First-principles data

[MACE-MPA-0 (machine-learned potential)] Ti₃NO₃ in R-3m: shear modulus (Hill average) = 48.99 GPa, Young's modulus (Hill average) = 134.9 GPa, elastic constant C11 = 255.7 GPa, elastic constant C12 = 166.5 GPa, elastic constant C13 = 137.8 GPa, elastic constant C33 = 254.6 GPa